CoNiGeSi in P4mm by GGA-PBEsol → atomic volume 11.8 Å³/atom